Simulation summary

Crystal	Symmetry	Functional	Remark	Energy relative to the composition-weighted average of Hf2NiP and Hf2NiAs in their P21/m forms [meV atom⁻¹]
Ni2Hf4AsP	P-1, triclinic	HISS	doubtful: it includes the strain energy of another functional's geometry	2.710